According to r2SCAN meta-GGA, W2Au10Zn3Pd (Amm2) (-0.5% biaxial strain in the (001) plane) has a maximum first-shell bond length around gold of 3.032 Å and a relative change in the (001) interplanar spacing of 0.712 %.
According to DFT (PBEsol), Au2InBi2 (P21/m, monoclinic) (under biaxial strain of -0.8% in the (100) plane) has a maximum first-shell bond length around gold of 3.373 Å and a relative change in the (100) interplanar spacing of 1.040 %.
At the r2SCAN meta-GGA level, Y4AuAsSe2 (P2/m) (-0.8% uniaxial strain along [010]) shows a maximum first-shell bond length around gold of 2.895 Å and an avg. transverse strain εT of 0.246 %.
According to r2SCAN meta-GGA, Ca2Au2Ga3Al (Cm, monoclinic) (P = 4 GPa) has a maximum first-shell bond length around gold of 3.083 Å and a volumetric strain of -4.557 %.